Simulation summary

Crystal  Symmetry  Case  Functional  Remark  Result
Sr2Fe2CP2  C2/m  -  PET-OMat-S (machine-learned potential)  without LO-TO splitting  highest Γ-point phonon frequency 819 1/cm
Ru7Pt  P4/mmm  -  DFT (PBEsol)  -  mass per unit volume 13.84 g/cm^3; average distance from each atom to its closest neighbor 2.662 Å; lattice parameter a 3.781 Å; length of lattice vector c 7.578 Å; average distance from the Ru site to its first coordination shell 2.781 Å
C6H4F4Br2Bi2  P-1  -  rVV10  -  atomic volume 17.0 Å^3/atom
CaAgBi  P6_3mc  -  r2SCAN+SOC  -  heat of formation -0.63 eV/atom
MnAg3  P4/nmm  -  r2SCAN meta-GGA  -  mass per unit volume 9.350 g/cm^3; average distance from each atom to its closest neighbor 2.838 Å; lattice parameter a 2.903 Å; length of lattice vector c 15.96 Å; average nearest-neighbor distance at the 12-coordinate Mn site 2.819 Å
HfCo3  Pm-3m  -  DFT (PBEsol)  -  near-Fermi-level density of states (DOS, window half-width ≈ 0.2 eV) 1.244 states/eV per atom; avg. Fermi velocity v_F 2.409 10⁵ m/s; spin polarisation of the electronic states near the Fermi level -66.39 %; shear modulus (VRH average) 83.89 GPa; E_VRH 221.2 GPa; elastic stiffness constant C11 272.0 GPa
tungsten thiotetrabromide  P-1  at 1 GPa  HSE06+D3  -  maximum first-shell Br–neighbour separation r_max 2.501 Å; relative volume change -13.34 %
Ni4Si  P4/nmm  -  r2SCAN meta-GGA  -  near-Fermi-level density of states (DOS, window half-width ≈ 0.2 eV) 0.966 states/eV per atom; spin polarisation of the electronic states near the Fermi level -57.46 %; maximum site-projected spin moment 0.553 μ_B
TaRhAl5  P4/mmm  -  PET-OMAD-S (machine-learned potential)  without LO-TO splitting  highest Γ-point phonon frequency 362 1/cm
mercury telluride  F-43m  -3% biaxial strain in the (110) plane, other dimensions held  r2SCAN-L  -  energy difference ΔE with respect to the unstrained lattice 18.43 meV/atom; mean biaxial stress (tension positive) -2.825 GPa
Cu3IrIn8  Pm-3m  -  PET-OMat-S (machine-learned potential)  -  shear modulus (VRH average) 22.76 GPa; E_VRH 60.60 GPa; elastic stiffness constant C11 94.89 GPa; elastic stiffness constant C12 42.28 GPa; elastic stiffness constant C44 20.67 GPa; VRH Poisson's ratio 0.331
In2Se3S2  Cm  -  rev-vdW-DF2  -  electron band mass 0.19 m0